| Crystal | Symmetry | Theory | Average volume per atom [Å³ per atom] |
|---|---|---|---|
| TaAl | #164 | GGA-PBE | 17 |